Calculated properties

## α-cristobalite SiO$_{2}$(101) surface with a single-silanol density of 4.9 nm⁻², reaction O-SbI2* + H2O → O-SbI(OH)* + HI (co-reactant's ligand exchange; following O-H* + SbI3 → O-SbI2* + HI; the grafted Sb is bonded to one O of the surface), A = 1.63 nm² per surface cell
RPBE//r2SCAN+rVV10 results
remark: r2SCAN+rVV10 missed its lab check on barriers; a lower path may exist
E$_{a}$ from the adsorbed state: 1.08 eV
apparent barrier referenced to separated reactants: 0.70 eV
reverse barrier height with respect to the products in their adsorbed state: 0.18 eV
overall energy barrier including desorption (largest rise from any state to a later one): 1.08 eV

## F/NH-terminated β-Si$_{3}$N$_{4}$(0001) (6.0 F/nm², 6.0 NH/nm²), etch step (*N)SiF3 + HF(g) → *NH + SiF4(g) (HF breaking the last Si-N back bond; once the site has reacted with 2 HF), simulation cell of 1.50 nm²
HSE06-D3(BJ)//r2SCAN+rVV10 results
remark: r2SCAN+rVV10 missed its lab check on barriers
E$_{a}$ (from the adsorbed state): 1.24 eV
ΔE‡ measured from the separated reactants: 0.94 eV
energy barrier for the back reaction from the adsorbed product complex: 1.93 eV

## fivefold-coordinated site on the α-AlF$_{3}$ (01-12) surface, ligand transfer F* + HCl → Cl* + HF, which hands Cl to a top Al atom (originally bonded to 5 F), surface area of 1.92 nm² per cell
ωB97M-V//r2SCAN+rVV10 results
remark: r2SCAN+rVV10 missed its lab check on barriers; no saddle was found; the ligand ends on another atom
E$_{a}$ from the adsorbed state: 1.27 eV

## otherwise H-passivated Ge(001)-2×1 surface, reaction GeCl4(g) → GeCl3* + Cl* (dissociative adsorption) at the two atoms of one dimer (bare Ge and bare Ge), A = 2.56 nm² per surface cell
HSE06-D3(BJ)//r2SCAN+rVV10 results
remark: r2SCAN+rVV10 missed its lab check on barriers
E$_{a}$ from the adsorbed state: 0.25 eV
apparent barrier referenced to separated reactants: -0.38 eV
reverse activation barrier E$_{a}$(rev): 2.38 eV
overall energy barrier (largest rise from any state to a later one): 0.25 eV

## Si0.5Ge0.5(100)-(2×1), with one Cl on each dimer atom, etch step Cl2(g) → Cl (held as an anion, near the surface but with no covalent bond to it) + Cl (on a further Ge and a further Si), with the surface's Ge-Si parted (the first reaction of Cl2 near the Si-Ge back bond of (*Ge)2(*GeCl)SiCl), near the site: one Ge that starts bonded to Si at 2.38, Ge at 2.44, Ge at 2.44 and Ge at 2.45 Å, 1.22 nm² cell
rev-vdW-DF2//r2SCAN+rVV10 results
remark: r2SCAN+rVV10 missed its lab check on barriers; another bond may react more easily; one random arrangement of the alloy
E$_{a}$ (from the adsorbed state): 0.41 eV
ΔE‡ measured from the separated reactants: 0.20 eV
backward barrier: 0.54 eV
overall energy barrier (largest rise from any state to a later one): 0.41 eV

## fluorine-passivated Si(100)-2×1 surface with one fluorine atom on each dimer atom, etch step (*Si)2(*SiF)Si• + SF4(g) → (*Si)2(*SiF)SiF + SF3(g) (the dangling bond taking F from SF4), simulation cell of 1.18 nm²
rev-vdW-DF2//r2SCAN+rVV10 results
remark: r2SCAN+rVV10 missed its lab check on barriers; semilocal DFT tends to lower or remove radicals' barriers
E$_{a}$ (from the adsorbed state): 0.23 eV
ΔE‡ measured from the separated reactants: -0.17 eV
energy barrier for the reverse reaction, starting from an intermediate: 1.80 eV

## otherwise H-passivated Ge(001)-2×1 surface, reaction SiH3CH3(g) → SiH3* + CH3* (dissociative adsorption; SiH3 goes to the Sn atom and CH3 to the Ge atom) at the two atoms of one dimer (bare Ge and bare Sn), A = 2.56 nm² per surface cell
RPBE//r2SCAN+rVV10 results
remark: r2SCAN+rVV10 missed its lab check on barriers; the saddle covers only part of the step
E$_{a}$ from the adsorbed state: 1.44 eV
apparent barrier referenced to separated reactants: 1.68 eV

## AlN(10-10), otherwise clean, reaction In(CH3)2* + H* → InCH3* + CH4(g) (elimination from an adsorbed fragment; the group's CH3 leaves with the other site's H) at two bonded surface atoms (Al-H and N-In(CH3)2), in-plane supercell area of 1.23 nm²
r2SCAN+rVV10 results
remark: not checked against measurements; a higher saddle may lie on the way; the forward barrier counts from a state in which a bond has already changed; the saddle covers only a later part of the step; the surface rearranged as it relaxed
E$_{a}$ from the initial state of the path: 1.40 eV

## hydroxylated bixbyite In$_{2}$O$_{3}$(111) with 3.4 bridging OH/nm², reaction O-GaMe2* + H2O → O-GaMe(OH)* + CH4 (co-reactant's ligand exchange; following O-H* + GaMe3 → O-GaMe2* + CH4; the grafted Ga is bonded to one O and one OH of the surface), A = 1.78 nm² per surface cell
rev-vdW-DF2//r2SCAN+rVV10 results
remark: r2SCAN+rVV10 missed its lab check on barriers; the barrier may be largely the molecule's release from another site
activation barrier, largest rise from a minimum to a saddle: 1.28 eV
apparent barrier referenced to separated reactants: 0.34 eV

## 4H-SiC(0001) with a monolayer of H (one on each outermost Si atom), etch step (*C)3SiH + H2O2(g) → (*C)2SiH(OH) + *C(OH) (H2O2 breaking the Si-C back bond), simulation cell of 0.98 nm²
HSE06-D3(BJ)//r2SCAN+rVV10 results
remark: r2SCAN+rVV10 missed its lab check on barriers; a higher saddle may lie on the way; a lower path may exist; a structure isn't fully relaxed; on the hexagonally stacked one of this polytype's two terraces; other bonds change too; the saddle covers only part of the step; the saddle may be that of another motion
energy barrier measured from an intermediate state: 5.75 eV
ΔE‡ measured from the separated reactants: 1.29 eV
energy barrier for the reverse reaction, starting from an intermediate: 6.08 eV